Computed values

Crystal, Symmetry, System, Theory, Result
CuAg, P-3m1, -, r2SCAN meta-GGA, "mean density of states in a window of roughly ±0.2 eV centred on EF 0.281 states/eV per atom; ħω_p (directional average) 8.736 eV; ħω_p,ab 8.731 eV; unscreened plasma frequency along c 8.745 eV; orientation-averaged ρλ product 8.087 10⁻¹⁶ Ω m²; basal-plane ρλ 7.923 10⁻¹⁶ Ω m²"
HfZn3Ga3, R-3m, -, HSEsol, mean density of states in a window of roughly ±0.2 eV centred on EF 0.216 states/eV per atom
Y2Co2Te, P-6m2, -, DFT-LDA, mean density of states in a window of roughly ±0.2 eV centred on EF 0.850 states/eV per atom; spin polarization near the Fermi level -42.52 %; largest local spin magnetic moment μ_spin 0.302 μB
Ge2SiC, P-4m2, pressure: 3 GPa, DFT-LDA, mean density of states in a window of roughly ±0.2 eV centred on EF 0.062 states/eV per atom